gallium zinc oxide (amorphous, 1 Ga per 2 Zn), O atom (bonded to 4 Zn; 2.83 Å from the defect) at an O vacancy holding one H (charge -1; as H on metal; the missing O was bonded to 1 Ga and 3 Zn; nearest metals Zn at 1.3 Å, Ga at 1.7 Å, Zn at 2.0 Å, Zn at 2.1 Å and Zn at 3.2 Å) / HSE06 on r2SCAN geometries (remark: such values missed their lab check; a learned potential made the glass; it may ionize in a larger cell; metals trap two of the electrons, and in HSE06 such forms are almost never as stable as charge +1) / quadrupole coupling C_Q of ¹⁷O 3.29 MHz
AsGa, B–Mg defect pair (B_Ga–Mg_Ga), charge -1, atom: B with 4 As at 2.13 to 2.18 Å, part of the defect / r2SCAN ΔSCF (remark: such values missed their lab check, which had only other elements; one k-point can split like atoms by about 0.3 eV) / core-level B 1s binding-energy shift (relative to B on Ga's site at charge 0) -0.29 eV / initial-state part of the B 1s shift (relative to B on Ga's site at charge 0) -0.31 eV / final-state (screening) part of the B 1s shift (relative to B on Ga's site at charge 0) 0.02 eV
In on Si's site near the interface of amorphous SiO2 on amorphous InGaZnO4, 0.9 Å into the amorphous SiO2 from interface 2, at a site bonded to 4 O / HISS (remark: one site in one model; includes a wider rearrangement of the stack; the same calculation in HSE06 missed its lab check) / transition level above valence band of amorphous InGaZnO4 (0/-1) 1.37 eV
adsorbate-free Rh(111) surface, ordered monolayer of the thiol C12H10S (R-SH → RS* + ½ H2, R = biphenyl-4-yl), 3.22 molecules per square nanometre, with 1 in the computational cell / r2SCAN+rVV10 on rev-vdW-DF2 geometries (remark: not checked against measurements) / reaction energy per molecule (from the uncoated surface and the gas, negative if favourable) -2.88 eV / work function of the uncoated surface 5.25 eV
amorphous In-Zn oxide (In:Zn = 1:5), O atom (bonded to 1 In and 3 Zn; 3.16 Å from the defect) at an O vacancy (charge +2; the missing O was bonded to 4 Zn; nearest metals Zn at 2.1 Å, Zn at 2.4 Å, Zn at 2.5 Å, Zn at 3.1 Å and Zn at 3.2 Å) / LAK on r2SCAN geometries (remark: such values missed their lab check; a learned potential made the glass; includes a lasting rearrangement of the glass) / quadrupole coupling C_Q of ¹⁷O 4.45 MHz
rearranged form of bare β-Si3N4(0001), after adsorbing 12.0 Cl per nm², reaction HCl(g) → Cl(surface) + 1/2 H2(g), 1.50 nm² cell / HSE06//r2SCAN+rVV10 (remark: not checked against measurements; a rebuilt layer, which a real surface needn't reach; its edge-sharing tetrahedra may be unusually reactive) / mean reaction energy (from zero up to this coverage) -0.41 eV
InN (space group P63mc) with 1.39% S occupancy of the N sites (4.5×10²⁰ S atoms per cm³), neutral dopants in a periodic supercell, undoped r2SCAN lattice parameters, without SOC / TASK on r2SCAN geometries (remark: the same calculation in HSE06 missed its lab check) / computed change in the band gap on doping (between the host-like band edges) 0.010 eV
hydroxylated monoclinic HfO2(-111), with 2.3 terminal OH and 2.3 bridging OH per nm², surface O atom (bonded to H and Hf, and to Si of the adsorbate; donating an H bond to Br; 0.1 Å above the adsorbate-free surface's top heavy atom) beside reacted SiBr4 (split into Br3Si (on Hf and O) and Br (on Hf)), coverage 0.76 per nm² / HSE06 ΔSCF on r2SCAN+rVV10 geometries (remark: its lab check passed, but had no case like this; other products may be lower) / core-level O 1s binding energy (from the vacuum level of the adsorbate-free surface, calibrated to one measured line) 537.65 eV / core-level O 1s binding-energy shift (relative to the substrate's own line) 2.45 eV
clean AlN(10-10), C atom (in C3H8N; bonded to 3 H and N) of reacted Hf(NEtMe)4 (split into C9H24HfN3 (on Al and N) and C3H8N (on Al)), at a coverage of 0.59/nm² / HSE06 ΔSCF on r2SCAN+rVV10 geometries (remark: its lab check passed, but had no case like this; other products may be lower) / core-level C 1s binding energy (from the vacuum level of the adsorbate-free surface, calibrated to one measured line) 290.31 eV
α-Al2O3, W interstitial, total magnetic moment 0 μB for q = 0 and 1 μB for q = -1 / DD-r2SCAN (remark: a lower electronic state was found; one charge is never the lowest (negative U); one vibration describes it poorly; such values missed their lab check) / Huang Rhys factor (charge 0, from the geometry of charge -1) 69 / effective phonon energy (charge 0, along the 0/-1 configuration coordinate) 44 meV / effective phonon energy (charge -1, along the 0/-1 configuration coordinate) 55 meV / emission width at 0 K (hole capture at charge -1) 0.51 eV
Si dangling bond back-bonded to three Si atoms near the HfO2/Si(001) interface, 0.7 Å into the Si from interface 2, the lower (001) face of Si against HfO2, total charge 0, reaction: Si• + H2 → Si-H + H / RPBE (remark: one path at one site in one model; the same calculation in HSE06 missed its lab check) / reaction energy from separated reactants to separated products 1.37 eV
H-terminated Si(110) (apart from the reaction site), band of the bend of SiH bonded to three Si (8 modes per cell) at the reacting site after the step SnCl4(g) → SnCl3* + Cl* (at two bonded surface atoms (bare Si and bare Si)), cell covering 1.3 square nanometres / r2SCAN+rVV10 (remark: not checked against measurements; the product may have lower forms) / infrared intensity (per cell, field normal to the surface) 3.3 km/mol